r²SCAN run on Ta3Nb7 (space group C2/m) finished: K0 = 183 GPa
the Boltzmann equation for a metal (on r2SCAN's electron-phonon coupling, with PBEsol's spin-orbit correction) run on As3In4Te (space group #121) finished: electron MFP at room temperature (r²SCAN, incl. SOC correction if any) = 7.4 nm, resistivity due to phonon scattering at room temperature, calculated with the r2SCAN functional and any correction for spin-orbit interaction = 41.94 μΩ cm, r2SCAN square-wire resistivity ρ (w = 8 nm, T = 300 K, any SOC correction included) = 72.2 μΩ cm, r2SCAN Drude scattering time τ of electrons at room temperature, including any SOC correction = 9.5 fs, maximum-to-minimum directional resistivity ratio = 1.27, phonon-limited resistivity along the most conductive direction at room temperature = 38.99 μΩ cm
r²SCAN run on (101) IrO4Ta surface (space group #109) (remark: may be polar) finished: surface energy = 1.80 J/m^2
Boltzmann equation in PET-MAD, on a structure that the potential relaxed and DFT didn't run on B3CoV (space group #63), temperature: 300 finished: mean relative phonon linewidth at room temperature (BTE, machine-learning potential) = 0.53 %, fractional contribution of the wave-like channel to κph at room temperature from the BTE using a machine-learning potential (MLP) = 0.41 %, four-phonon scattering rate normalized to the total rate for heat-carrying phonons at room temperature (BTE with MLP force constants) = 4.2 %, phonon MFP at 50% of cumulative κL at room temperature from the Boltzmann transport equation with an MLIP = 89.1 nm
Boltzmann equation in r2SCAN run on CaFe2O4 (space group #63) finished: off-diagonal share of the lattice thermal conductivity at room temperature from r2SCAN Boltzmann transport = 17.44 %, mean ratio of phonon line width to phonon frequency at room temperature (DFT-BTE, r2SCAN) = 5.12 %
r²SCAN run on Zr2Ta2C3 (space group C2/m), (101) surface finished: E_vac − EF = 3.66 eV
r²SCAN run on CaAl9ZrO15(BO3) (space group P63/m) finished: heat of formation = -3.33 eV per atom
r2SCAN+rVV10 run on BiInSe3 (space group P21/m) finished: K0 = 36 GPa
r²SCAN run on AgFHgTe (space group #51) finished: net magnetic moment μ = 0.00 μB/atom
optB86b-vdW run on Sn2Te3 (space group #164) finished: heat of formation = -0.21 eV per atom
GGA-PBEsol run on Ta5W11 (space group #6), wavelength: 633, thickness: 10 finished: minimum plasma energy over polarizations = 6.68 eV, plasma frequency anisotropy ωp,mid/ωp,max along the principal axes = 0.99, reflectance at 633 nm = 60 %, −ε1/ε2 at 633 nm = 0.12, lightness in CIE L*a*b* colour space = 80, redness (a*) = 1
r²SCAN run on Lu2O2S (space group #164) finished: heat of formation = -3.44 eV per atom